{"formula": "Ruddlesden-Popper-type Ca3Ti2O7", "case": "(001) film at -2% biaxial strain, space group Cmc21, the ideal Ruddlesden-Popper cell's axes a ≤ b", "xc": "GGA-PBEsol", "remark": "not checked against measurements", "mean polar displacement of Ti along a [Å]": 0.019, "mean polar displacement of Ti along b [Å]": 0.019, "mean polar displacement of Ti along c [Å]": 0.000}
{"formula": "electron-impact ion-pair formation from gas-phase CF2BrI giving CFBrI⁺ and F⁻", "xc": "r2SCAN-D4//ωB97X-D3(BJ)", "remark": "not checked against measurements", "thermochemical threshold energy at 0 K [eV]": 9.21}
{"formula": "free-standing α-Ga2O3 in the corundum structure (R-3c, (10-10) slab, thickness = 6 cation layers)", "case": "indexed on a 5.0 × 5.0 × 13.4 Å cell, bare", "xc": "LDA on r2SCAN+rVV10 geometries", "remark": "not checked against measurements", "surface energy (mean of both faces) [J/m²]": 1.8, "energy relative to the bulk β (C2/m) phase [meV per cation]": 633.1, "energy of the crystal that it was cut from relative to the bulk β (C2/m) phase [meV per cation]": -6.1, "magnitude of the difference between its faces' vacuum levels [eV]": 0.00}
{"formula": "SiO2 over Si3N4", "case": "N atom (bonded to 3 Si at 1.71 to 1.78 Å; 3.4 Å from the defect's centre; 3.7 Å into the amorphous Si3N4 from the interface) at an N vacancy (charge -3; 5.8 Å into the amorphous Si3N4 from the interface) in a stack", "xc": "r2SCAN ΔSCF on HSE06 geometries", "remark": "atoms' shifts narrowly missed their lab check; one small model of the interface; atoms move off their sites; not converged with the cell's size", "core-level N 1s binding-energy shift (relative to the mean line inside the amorphous Si3N4 without the defect) [eV]": -1.67}
{"formula": "Mg in place of one Si atom 4.4 Å below the Si-terminated tetragonal WSi2(112) surface", "xc": "rev-vdW-DF2", "remark": "this method missed its lab check on pure metals", "substitution energy (Mg taken from solid Mg, Si returned to solid Si) [eV]": 1.42}
{"formula": "gas-phase dissociative ionization e⁻ + MoCp2(NH2) → MoCp(NH2)⁺ + Cp + 2 e⁻", "xc": "ωB97M-V//ωB97X-D3(BJ)", "remark": "not checked against measurements", "thermochemical threshold energy at 0 K [eV]": 9.52}
{"formula": "interstitial O at the Σ11 (113)[1-10] symmetric tilt grain boundary in fluorite CoSi2", "case": "2.13 solute atoms per nm²", "xc": "r²SCAN", "shortest O-Si distance [Å]": 1.70, "shortest O-Co distance [Å]": 1.94, "expansion normal to the boundary, relative to the clean one [Å]": 0.17}
{"formula": "the fcc Cu(111) / about 10 Å of melt-quenched Ta2N / fcc Cu(111) junction", "case": "the lowest in energy of 3 small samples, listed from the bottom up, close-packed rows parallel, the two leads twinned", "xc": "r²SCAN", "remark": "a learned potential made the glass", "mean Bader charge of the interlayer's Ta atoms [e]": 1.01, "mean Bader charge of the interlayer's N atoms [e]": -1.74}